MgZnSe<sub>2</sub>, (11-20) thin film, about 8 Å thick, with Te for the outermost Se by GLLB-SC => theoretical minimum direct band gap 4.142 eV